Hf₃AuCu₂Zn₃ [P31m, no. 157], neutral zinc vacancy defect, 27-atom cell, from the pure elements
functional: HSE06
remark: doubtful: it includes the strain energy of another functional's geometry
formation energy E_f: 2.08 eV

Y₅Bi₄Se(110) surface [I4/m, no. 87], 20.6 Å film
functional: PBEsol
DOS near EF (about ±0.2 eV): 0.291 states/eV per atom

Be2Nd2SiO7 [P-421m], (100) surface, 3.7 Å film
functional: HSE06
magnetization M: 0.50 μB per atom

ZrPt₂Si₂ [P4/nmm, no. 129]
functional: PET-OMat-S (machine-learned potential)
lowest optical phonon frequency at Γ (imaginary shown as negative): 48.33 cm-1

Ti₂Nb₂CN₃(110) surface [P4/mmm, no. 123], 6.5 Å film
functional: HSE06
remark: doubtful
DOS near EF (about ±0.2 eV): 0.322 states/eV per atom

Mg₂B(112̄0) surface [P3̄m1, no. 164], 9.4 Å film
functional: HSE06
workfunction: 3.80 eV

Hf₈C₃N₄ [C2/m, no. 12], carbon-site silicon (site 1 of 2), 1 in 6
functional: r2SCAN
remark: doubtful
energy of substitution: 4.10 eV

La₆RuNi₄Al₃Sn [P6̄m2, no. 187]
functional: vdW-DF-cx
DOS near EF (about ±0.4 eV): 0.880 states/eV per atom